6-atom Mo cluster on TiN(111), with a full layer of O in the places of the next N, and H on one O in three, most stable configuration found, no reaction with the surface by RPBE (remark: the same calculation in r2SCAN+rVV10 missed its lab check; rests on an intact structure that is metastable against reacting with the surface; an idealized termination) → binding energy per atom against isolated adatoms (positive if bound) 2.16 eV, energy to detach one atom as an isolated adatom 3.47 eV, energy per atom relative to the bulk metal 2.34 eV, binding energy per atom against free atoms (positive if bound) 3.31 eV, energy to split into adsorbed clusters of 4 and 2 atoms 4.42 eV, energy to split into adsorbed clusters of 3 and 3 atoms 4.84 eV
Cu_3 adsorbed on Si(100)-(2×1) with every dimer terminated as OH–Si–Si–H and all OH ends on the same side of the row, most stable configuration found, no reaction with the surface by DFT-PBEsol (remark: the same calculation in r2SCAN+rVV10 missed its lab check; an atom lies within the surface; includes the cost of raising sunken adatoms to the surface; rests on an intact structure that is metastable against reacting with the surface; the flat form isn't level) → binding energy per atom against isolated adatoms (positive if bound) 0.22 eV, energy to detach one atom as an isolated adatom 0.53 eV
supported Rh_5 cluster on a single layer of MoS$_{2}$, most stable configuration found, no reaction with the surface by r2SCAN+rVV10 (remark: this method missed its lab check) → binding energy per atom against isolated adatoms (positive if bound) 0.73 eV, energy to detach one atom as an isolated adatom 0.90 eV, energy per atom relative to the bulk metal 2.08 eV, binding energy per atom against free atoms (positive if bound) 3.71 eV
2-atom W cluster on α-cristobalite SiO$_{2}$(101) at 4.9 Cl nm⁻², most stable configuration found, no reaction with the surface by r2SCAN+rVV10 (remark: this method missed its lab check; rests on an intact structure that is metastable against reacting with the surface) → binding energy per atom against isolated adatoms (positive if bound) 1.89 eV, energy to detach one atom as an isolated adatom 3.78 eV, energy per atom relative to the bulk metal 6.13 eV, binding energy per atom against free atoms (positive if bound) 2.23 eV
2-atom magnesium nucleus on the clean α-Al$_{2}$O$_{3}$(0001) surface, most stable configuration found, no reaction with the surface by HSE06+D3(BJ)//r2SCAN+rVV10 (remark: the same calculation in r2SCAN+rVV10 missed its lab check) → binding energy per atom against isolated adatoms (positive if bound) -0.06 eV, energy to detach one atom as an isolated adatom -0.12 eV, binding energy per atom against free atoms (positive if bound) 1.43 eV
Au2 cluster on W(110), most stable configuration found, no reaction with the surface by r2SCAN+rVV10 (remark: this method missed its lab check) → binding energy per atom against isolated adatoms (positive if bound) 0.03 eV, energy to detach one atom as an isolated adatom 0.05 eV, energy per atom relative to the bulk metal -0.42 eV, binding energy per atom against free atoms (positive if bound) 4.23 eV
a 6-atom Pt cluster on bare cubic TaN(100), distorted, lowest form found, unreacted with the surface by RPBE (remark: the same calculation in r2SCAN+rVV10 missed its lab check; a soft, vacancy-free slab, unlike the real crystal) → binding energy per atom against isolated adatoms (positive if bound) 0.65 eV, energy to detach one atom as an isolated adatom 1.36 eV, energy per atom relative to the bulk metal -0.03 eV, binding energy per atom against free atoms (positive if bound) 4.86 eV, energy to split into adsorbed clusters of 3 and 3 atoms 1.59 eV
5-atom Al cluster on Ru(0001), with a full layer of H in fcc hollows, most stable configuration found, no reaction with the surface by r2SCAN+rVV10 (remark: this method missed its lab check; a larger cell may hold a lower, longer shape; rests on an intact structure that is metastable against reacting with the surface) → binding energy per atom against isolated adatoms (positive if bound) 0.52 eV, energy to detach one atom as an isolated adatom 0.63 eV, energy per atom relative to the bulk metal 0.21 eV, binding energy per atom against free atoms (positive if bound) 3.53 eV, energy to split into adsorbed clusters of 3 and 2 atoms 0.35 eV
a 6-atom Mn cluster on bare monoclinic HfO2(-111), lowest form found, unreacted with the surface by DFT-PBEsol (remark: the same calculation in r2SCAN+rVV10 missed its lab check; rests on an intact structure that is metastable against reacting with the surface; the program warned about an electronic state; a cluster changed between flat and heaped in this method; the flat form isn't level) → binding energy per atom against isolated adatoms (positive if bound) 1.23 eV, energy to detach one atom as an isolated adatom 1.86 eV
Ag6 cluster on Cu(111), most stable configuration found, no reaction with the surface by DFT-PBEsol (remark: the same calculation in r2SCAN+rVV10 missed its lab check; a larger cell may hold a lower, longer shape) → binding energy per atom against isolated adatoms (positive if bound) 0.24 eV, energy to detach one atom as an isolated adatom 0.40 eV, energy per atom relative to the bulk metal 0.23 eV, binding energy per atom against free atoms (positive if bound) 2.86 eV, energy to split into adsorbed clusters of 4 and 2 atoms 0.65 eV, energy to split into adsorbed clusters of 3 and 3 atoms 0.75 eV
Ti_6 on clean β-Mo$_{2}$N(001), most stable configuration found, no reaction with the surface by RPBE (remark: the same calculation in r2SCAN+rVV10 missed its lab check; rests on an intact structure that is metastable against reacting with the surface) → binding energy per atom against isolated adatoms (positive if bound) 0.69 eV, energy to detach one atom as an isolated adatom 0.98 eV, energy per atom relative to the bulk metal 0.28 eV, binding energy per atom against free atoms (positive if bound) 4.53 eV, energy to split into adsorbed clusters of 4 and 2 atoms 0.98 eV, energy to split into adsorbed clusters of 3 and 3 atoms 1.32 eV